Simulation summary

InAlN2 [R-3m, No. 166], +1.6% (11-20) biaxial strain, out-of-plane dimension fixed / DSH / calculated band-gap energy: 2.75 eV; vs measured: Al0.5In0.5N (alloy, wurtzite, P63mc): optical gap 2.56 eV (film, sputtered on sapphire, degenerate n-type 10^20-10^21 cm-3, Burstein-Moss shifted)
Ti4Fe [I4/m, No. 87], under biaxial strain of +1.6% in the (001) plane / DFT (r2SCAN) / density of states within about 0.2 eV of the Fermi energy: 1.205 states/eV per atom / ΔE vs. the undeformed cell: 6.105 meV per atom / average in-plane stress (σ_xx + σ_yy)/2 (tensile > 0): 3.950 GPa
CsKAuAs [Ama2, No. 40], cell parameters taken from RbKAuAs / HSEsol+SOC / calculated lowest direct bandgap: 1.526 eV
Bi2O2Se [I4/mmm, No. 139], +0.5% uniaxial strain parallel to [001] / DFT (PBEsol) / ΔE vs. the undeformed cell: 0.105 meV per atom / uniaxial stress σ (positive in tension): 0.532 GPa